Q: What does DFT-PBEsol give for rhombohedral Ge7Si4C3 (R3m)?
A: The density of states within about 0.4 eV of the Fermi level is 0.127 states/eV per atom.

Task: estimate the DFT-PBEsol result for hexagonal Hf3CdC2 (P6_3/mmc) ((11-20) biaxial strain, ε = +1.6%).
Answer: density of states within about 0.4 eV of the Fermi level 0.393 states/eV per atom, energy relative to the unstrained cell 7.328 meV/atom and mean in-plane stress, positive in tension 4.713 GPa